Calculated properties

formula; space group; theory; enthalpy of formation [eV/atom]; experimental value
monoclinic C3H3N3Cl4; C2; r²SCAN; 0.01; -
irarsite (IrAsS); P2_13; GGA-PBE; -0.57; -
Bi2AsS2; C2/m; vdW-DF-cx; -0.27; -
cubic rubidium tetrafluoroberyllate; Fd-3m; GGA-PBE; -2.88; -
triclinic Al1 F1 O5 Si2; P1; r²SCAN; -3.20; -
triclinic Gd5 Na2 O10 Rb3; P-1; r²SCAN; -2.85; -
orthorhombic C4 Hf1 Ti3; Cmmm; r²SCAN; -0.96; -
α-GeTe; R3m; optB88-vdW; -0.11; formation enthalpy = -32.64 kJ/mol (298 K)